hcp Zn (P6₃/mmc, no. 194) / DFT-PBEsol / product of resistivity and electron mean free path along the c direction 7.010 10⁻¹⁶ Ω m²
shandite Rh₃Sn₂S₂ (R-3m, no. 166) / DFT-r2SCAN / density of states N(E) averaged over approximately E_F ± 0.2 eV 0.611 states/eV per atom
MoGeSi (I4mm) / revPBE / density of states N(E) averaged over approximately E_F ± 0.2 eV 0.115 states/eV per atom
In (I4/mmm), +1.5% biaxial strain in the (001) plane / DFT-r2SCAN / ρ_0λ within the basal plane 6.756 10⁻¹⁶ Ω m² / product of resistivity and electron mean free path along the c direction 7.714 10⁻¹⁶ Ω m²